{"formula": "BaAu2TiTe4", "sg": "I222, no. 23", "xc": "HSE06", "E_form [eV per atom]": -0.78}
{"formula": "Ca2MgSbAs", "sg": "Cmc21, no. 36", "xc": "PET-OMAD-S (machine-learned potential)", "E_form [eV per atom]": -0.98}